[r²SCAN] c-silicon, substitutional aluminum atom paired with an interstitial oxygen atom, charge -1, C1 but nearly Cs symmetry, atom: the defect's Al, with 1 O and 3 Si as neighbours: on-site force constant along the stiffest axis (all other atoms fixed) = 27.4 eV/Å², intermediate principal value of the onsite force-constant tensor Φ_ii (all other atoms clamped) = 12.6 eV/Å², lowest eigenvalue of the single-atom Hessian (all other atoms frozen) = 12.4 eV/Å²
[r²SCAN] alpha-aluminum oxide, carbon substitutional on oxygen paired with a carbon substitutional on oxygen, charge -1, C1 symmetry, atom: one of the defect's two C, with 1 C and 3 Al as neighbours: on-site force constant along the stiffest axis (all other atoms fixed) = 30.0 eV/Å², intermediate principal value of the onsite force-constant tensor Φ_ii (all other atoms clamped) = 21.2 eV/Å², lowest eigenvalue of the single-atom Hessian (all other atoms frozen) = 13.4 eV/Å²
[r²SCAN] 4H-SiC (P63mc), P on Si's site next to interstitial H, 4H polytype, charge 0, Cs symmetry, atom: the defect's P, with 1 H and 4 C as neighbours: on-site force constant along the stiffest axis (all other atoms fixed) = 32.3 eV/Å², intermediate principal value of the onsite force-constant tensor Φ_ii (all other atoms clamped) = 32.0 eV/Å², lowest eigenvalue of the single-atom Hessian (all other atoms frozen) = 17.6 eV/Å²
[r²SCAN] ordered Hf0.5Zr0.5O2 (Pc), nitrogen substitutional on oxygen paired with a tantalum substitutional on hafnium, polar orthorhombic phase, Hf and Zr in alternate (001) planes, charge 0, at a 4-fold site of O, C1 symmetry, atom: the defect's N, with 1 Ta, 2 Zr, 1 Hf and 4 O as neighbours: on-site force constant along the stiffest axis (all other atoms fixed) = 25.5 eV/Å², intermediate principal value of the onsite force-constant tensor Φ_ii (all other atoms clamped) = 19.3 eV/Å², lowest eigenvalue of the single-atom Hessian (all other atoms frozen) = 13.8 eV/Å²
[r²SCAN] α-quartz silica (P3_221), magnesium substitutional on silicon, charge -2, C2 symmetry, atom: the defect's Mg, with 4 O as neighbours: on-site force constant along the stiffest axis (all other atoms fixed) = 19.2 eV/Å², intermediate principal value of the onsite force-constant tensor Φ_ii (all other atoms clamped) = 17.2 eV/Å², lowest eigenvalue of the single-atom Hessian (all other atoms frozen) = 16.9 eV/Å²
[r²SCAN] m-hafnia, aluminum substitutional on hafnium, charge -1, C1 symmetry, atom: the defect's Al, with 6 O as neighbours: on-site force constant along the stiffest axis (all other atoms fixed) = 16.1 eV/Å², intermediate principal value of the onsite force-constant tensor Φ_ii (all other atoms clamped) = 11.5 eV/Å², lowest eigenvalue of the single-atom Hessian (all other atoms frozen) = 9.15 eV/Å²
[r²SCAN] IGZO (P2/m), nitrogen substitutional on oxygen paired with a vacancy on the oxygen sublattice, Ga and Zn ordered in rows, charge -1, C1 symmetry, atom: the defect's N, with 2 Ga and 2 Zn as neighbours: on-site force constant along the stiffest axis (all other atoms fixed) = 26.3 eV/Å², intermediate principal value of the onsite force-constant tensor Φ_ii (all other atoms clamped) = 19.4 eV/Å², lowest eigenvalue of the single-atom Hessian (all other atoms frozen) = 12.1 eV/Å²
[r²SCAN] beta-silicon nitride (P6_3/m), boron substitutional on silicon paired with a carbon substitutional on nitrogen, charge +2, C1 symmetry, atom: the defect's C, with 1 N and 2 Si as neighbours: on-site force constant along the stiffest axis (all other atoms fixed) = 46.3 eV/Å², intermediate principal value of the onsite force-constant tensor Φ_ii (all other atoms clamped) = 31.7 eV/Å², lowest eigenvalue of the single-atom Hessian (all other atoms frozen) = 13.7 eV/Å²